compound; symmetry; theory; result
YNiSn3; I4mm; r2SCAN; "interband ε2 (3 eV) 16; interband ε2 (5 eV) 7.7"
TiCoAl2; P4/mmm; r2SCAN; "interband ε2 (3 eV) 14; interband ε2 (5 eV) 8.4"
Hf2RuB2; P4/mbm; r2SCAN; "interband ε2 (3 eV) 25; interband ε2 (5 eV) 10"
Pa2CH2; P-3m1; r2SCAN; "interband ε2 (0.5 eV) 49; interband ε2 (0.75 eV) 35; interband ε2 (1 eV) 27; interband ε2 (1.25 eV) 18; interband ε2 (1.5 eV) 15; interband ε2 (2 eV) 11"
Co2AlSi; P4/mmm; r2SCAN; "interband ε2 (3 eV) 14; interband ε2 (5 eV) 7.0"
CrMn6P4; P-6m2; r2SCAN; "interband ε2 (0.5 eV) 40; interband ε2 (0.75 eV) 36; interband ε2 (1 eV) 33; interband ε2 (1.25 eV) 31; interband ε2 (1.5 eV) 23; interband ε2 (2 eV) 20"
NiRh2Pd; P4/mmm; r2SCAN; "interband ε2 (0.5 eV) 84; interband ε2 (0.75 eV) 70; interband ε2 (1 eV) 57; interband ε2 (1.25 eV) 48; interband ε2 (1.5 eV) 40; interband ε2 (2 eV) 25"
RbAg2(CO3)2; P-1; r2SCAN; "interband ε2 (3 eV) 0.53; interband ε2 (5 eV) 0.25"
BaNi2SbAs; I4mm; r2SCAN; "interband ε2 (0.5 eV) 33; interband ε2 (0.75 eV) 25; interband ε2 (1 eV) 17; interband ε2 (1.25 eV) 13; interband ε2 (1.5 eV) 7.8; interband ε2 (2 eV) 8.4"
Ni6AuZnN2; Fm-3m; r2SCAN; "interband ε2 (0.5 eV) 67; interband ε2 (0.75 eV) 41; interband ε2 (1 eV) 16; interband ε2 (1.25 eV) 14; interband ε2 (1.5 eV) 12; interband ε2 (2 eV) 7.6"
LaScRh2Ga2; P-3m1; r2SCAN; "interband ε2 (0.5 eV) 60; interband ε2 (0.75 eV) 43; interband ε2 (1 eV) 30; interband ε2 (1.25 eV) 25; interband ε2 (1.5 eV) 22; interband ε2 (2 eV) 17"
BaAg8In4; I4/mmm; r2SCAN; "interband ε2 (0.5 eV) 50; interband ε2 (0.75 eV) 38; interband ε2 (1 eV) 37; interband ε2 (1.25 eV) 32; interband ε2 (1.5 eV) 28; interband ε2 (2 eV) 12"
La3SnTe2; Immm; r2SCAN+rVV10; "interband ε2 (3 eV) 7.0; interband ε2 (5 eV) 8.6"
Cu2Ag7; I4/mmm; r2SCAN; "interband ε2 (3 eV) 2.7; interband ε2 (5 eV) 4.0"
SrY2Ag; P4mm; r2SCAN; "interband ε2 (0.5 eV) 31; interband ε2 (0.75 eV) 38; interband ε2 (1 eV) 29; interband ε2 (1.25 eV) 23; interband ε2 (1.5 eV) 18; interband ε2 (2 eV) 15"
Sc6As3TeSe2; C2/m; r2SCAN; "interband ε2 (0.5 eV) 6.1; interband ε2 (0.75 eV) 3.7; interband ε2 (1 eV) 7.0; interband ε2 (1.25 eV) 3.9; interband ε2 (1.5 eV) 4.2; interband ε2 (2 eV) 5.9"
Ba3Au4Zn2In2; P-3m1; r2SCAN; "interband ε2 (0.5 eV) 82; interband ε2 (0.75 eV) 33; interband ε2 (1 eV) 25; interband ε2 (1.25 eV) 19; interband ε2 (1.5 eV) 16; interband ε2 (2 eV) 12"
TaPdGa; I4mm; r2SCAN; "interband ε2 (0.5 eV) 2.0; interband ε2 (0.75 eV) 25; interband ε2 (1 eV) 35; interband ε2 (1.25 eV) 32; interband ε2 (1.5 eV) 30; interband ε2 (2 eV) 20"
Ba2Cu4InGe3; P-4m2; r2SCAN; "interband ε2 (3 eV) 10; interband ε2 (5 eV) 6.5"
YNi2Sb2; P4/nmm; r2SCAN; "interband ε2 (3 eV) 10; interband ε2 (5 eV) 8.0"
HfPd3Pt4; Immm; r2SCAN; "interband ε2 (3 eV) 14; interband ε2 (5 eV) 8.6"
Sr3Pd3Ga8; Immm; r2SCAN; "interband ε2 (3 eV) 14; interband ε2 (5 eV) 5.7"
Ba2Mg4Sn3Sb; P-4m2; r2SCAN; "interband ε2 (3 eV) 19; interband ε2 (5 eV) 5.2"
WNiRh; Imm2; r2SCAN; "interband ε2 (3 eV) 27; interband ε2 (5 eV) 11"